{"formula": "V2N", "sg": "P-31m", "case": "Au on V's site", "xc": "PBEsol on r2SCAN geometries", "remark": "not checked against measurements", "solution energy (against bulk Au and bulk V) [eV]": 4.43}
{"formula": "OH-terminated α-cristobalite SiO2(101) bearing 4.9 single Si–OH groups per square nanometer", "case": "Si atom (in C2H7O3Si; bonded to O and 2 C, and to O of the surface) of the adsorbed product of the step O-SiHMe2* + O3 → O-SiMe2(OOOH)* (earlier: SiH2Me2 binds at O-H and loses H as H2), surface coverage 0.61 nm⁻²", "xc": "PBEsol ΔSCF on r2SCAN+rVV10 geometries", "remark": "not checked against measurements; the product may have lower forms", "core-level Si 2p3/2 binding-energy shift (relative to Si bonded to 2 H and 2 C in gaseous SiH2Me2) [eV]": 0.73}
{"formula": "(0001) face of beta-Si3N4 bearing 6.0 NH2 and 6.0 NH species per square nanometre", "case": "C atom (in C3NiO3; bonded to O and Ni; one of 3 alike) of the adsorbed product of the step Ni(CO)4 → Ni(CO)3* + CO, surface coverage 0.67 nm⁻²", "xc": "PBEsol ΔSCF on r2SCAN+rVV10 geometries", "remark": "its lab check passed, but had no case like this; the product may have lower forms; less sure, as electrons probably drifted into a level that the hole pulls down", "core-level C 1s binding energy (from the vacuum level of the adsorbate-free surface, calibrated to one measured line) [eV]": 291.16}
{"formula": "HfO2 on Si(001)", "case": "Si dangling bond (backed by three Si) with added Cl (charge 0; at the interface; nearest its centre are Cl at 1.1 Å, Si at 1.1 Å and Si at 2.8 Å) in a stack", "xc": "PBEsol on HSE06 geometries", "remark": "atoms' shifts narrowly missed their lab check; one small model of the interface", "initial-state O 1s binding-energy shift caused by the defect (one atom 3.6 Å from the defect's centre, the higher in value of 2 sorts there) [eV]": 0.00, "initial-state O 1s binding-energy shift caused by the defect (one atom 3.7 Å from the defect's centre) [eV]": -0.02, "initial-state O 1s binding-energy shift caused by the defect (mean over 2 atoms 3.9 Å from the defect's centre) [eV]": -0.10, "initial-state O 1s binding-energy shift caused by the defect (one atom 4.1 Å from the defect's centre) [eV]": -0.02, "initial-state Si 2p binding-energy shift caused by the defect (mean over 2 atoms 4.2 Å from the defect's centre) [eV]": -0.03, "initial-state O 1s binding-energy shift caused by the defect (one atom 4.3 Å from the defect's centre) [eV]": 0.05}
{"formula": "wurtzite ZnO", "sg": "P63mc", "case": "Pd on Zn's site, charge +1, 3 unpaired electrons, no free-carrier scattering, averaged over directions", "xc": "HSE06 (partly with r2SCAN force constants) + T-matrix and Boltzmann transport", "remark": "the same calculation in r2SCAN missed its lab check on dopants that give free carriers; the defect's scattering is probably a little low; leaves out scattering by the defect's spin or reorientation", "lattice thermal conductivity at 300 K (1e17 defects/cm³) [W/(m K)]": 54.1, "lattice thermal conductivity at 300 K (1e18 defects/cm³) [W/(m K)]": 53.8, "lattice thermal conductivity at 300 K (1e19 defects/cm³) [W/(m K)]": 51.3, "lattice thermal conductivity at 300 K (1e20 defects/cm³) [W/(m K)]": 39.4, "lattice thermal conductivity at 300 K (1e21 defects/cm³) [W/(m K)]": 19.6}
{"formula": "a free-standing (100) film of 6 cation layers cut from cubic (Fm-3m) ZrO2", "case": "with 2 H2O taken up on each face per 26 Å² cell", "xc": "LDA on r2SCAN+rVV10 geometries", "remark": "not checked against measurements; the film left that phase as it relaxed, and what it became depends on the search; sensitive to the arrangement of H", "magnitude of the difference between its faces' vacuum levels [eV]": 0.04}
{"formula": "the product complex of the gas-phase protolysis Rh(hfac)(CO)2 + CH3CH(CH3)OH → Rh(CH3CH(CH3)O)(CO)2 + Hhfac", "case": "singlet; Hhfac: hexafluoroacetylacetone (enol), hfac: hexafluoroacetylacetonate", "xc": "ωB97M-V//ωB97X-D3(BJ)", "remark": "not checked against measurements", "enthalpy at 298 K relative to the separated reactants [kJ/mol]": 101.0}
{"formula": "amorphous In-Ga mixed oxide with a molar In-to-Ga ratio of 3:1", "case": "O atom (bonded to 2 In and 1 Ga at 1.81 to 2.14 Å), no defects, quench #7", "xc": "r2SCAN", "remark": "such values missed their lab check; a learned potential made the glass", "quadrupole coupling C_Q of ¹⁷O [MHz]": 4.53, "field-gradient asymmetry η": 0.56}